Simulation summary

At the r2SCAN molecular dynamics level, one impact of a neutral 50 eV Ar atom on pristine monoclinic HfO2(-111) (incident at 55° from the normal, on a line that passes 1.49 Å from O 0.6 Å below the top and 0.70 Å from Hf 0.9 Å below the top, slab at 0 K, depths below the host's highest atom, negative above it) (remark: one trajectory, not a mean) shows a kinetic energy of the slab (at 0.8 fs) of 0.00 eV, a kinetic energy of the slab (at 5 fs) of 0.00 eV, a kinetic energy of the slab (at 9.2 fs) of 0.00 eV, a kinetic energy of the slab (at 13.4 fs) of 0.00 eV, a kinetic energy of the slab (at 17.6 fs) of 0.00 eV and a kinetic energy of the slab (at 21.7 fs) of 0.00 eV.
According to r2SCAN molecular dynamics, one impact of a neutral 25 eV H atom on amorphous SiO2 with 4.1 Si-CH3 per nm² (incident along the normal, aimed at a point 0.1 Å from the highest Si atom, on a line that passes 1.28 Å from H 1.7 Å above the top and 1.40 Å from C 0.8 Å above the top, slab at 0 K, depths below the host's highest atom, negative above it) (remark: the pseudopotentials make the closest collision's repulsion too low; one trajectory, not a mean; a learned potential made the glass) has a kinetic energy of the slab (at 5.8 fs) of 0.10 eV, a kinetic energy of the slab (at 6.4 fs) of 0.82 eV, a kinetic energy of the slab (at 7.5 fs) of 2.60 eV, a kinetic energy of the slab (at 8.5 fs) of 2.65 eV, a kinetic energy of the slab (at 10.5 fs) of 2.22 eV and a kinetic energy of the slab (at 11.5 fs) of 1.94 eV.